Simulation summary

1. O3 Pb1 Zr1 (Amm2, No. 38): r2SCAN average Bader volume of Pb 21.7 Å3, average Bader volume of Zr 10.1 Å3, average Bader volume of O 13.9 Å3
2. Zr3Ir (I-42m): r2SCAN average Bader volume of Zr 17.9 Å3, average Bader volume of Ir 29.5 Å3
3. Li2AlH5 (Cmcm): r2SCAN average Bader volume of Li 3.6 Å3, average Bader volume of Al 4.5 Å3, average Bader volume of H 12.7 Å3
4. Bi17 O33 W3 (P1, No. 1): r²SCAN+U average Bader volume of Bi 21.0 Å3, average Bader volume of W 9.9 Å3, average Bader volume of O 14.2 Å3